Calculated properties

1. RbGdHfO4 in P-421m: r2SCAN meta-GGA ρ 7.30 g/cm^3, energy above the lowest-energy combination of other phases -6 meV/atom, cohesive energy (E_coh) 6.54 eV per atom
2. iron monosilicide in C2/m, (010)-oriented surface: r2SCAN meta-GGA work function Φ 5.0 eV
3. Cu2InAlSe4 in I-4, H_i center: r²SCAN, against HSE06's band edges donor ionization energy ΔED from the conduction band edge 0.47 eV, depth ΔE of the deepest defect level from the closer of Ec and Ev 0.47 eV, defect acceptor level above the valence band edge 1.00 eV, ΔE_form(H_i, q = +1) at the VBM 0.99 eV
4. Hf3Ti2Ta7Au3 in Cmmm: DFT (PBEsol) ρ 15.35 g/cm^3, energy above the lowest-energy combination of other phases 72 meV/atom, D(EF) 1.14 per eV per atom